DFT results

O-covered W(110) (0.50 ML, threefold sites, 2×1), surface W atom (bonded to 2 O and 10 W, and to In of the adsorbate; 1.2 Å below the adsorbate-free surface's top heavy atom) beside the adsorbed product of the step InMe3 → InMe2* + Me*, at a coverage of 0.88/nm² | PBEsol ΔSCF on r²SCAN+rVV10 geometries (remark: its lab check passed, but had no case like this; the product may have lower forms) | W 4f7/2 BE (vs. E<sub>F</sub>, one-point calibration to experiment) 31.67 eV | ΔBE(W 4f7/2) vs. the substrate peak 0.28 eV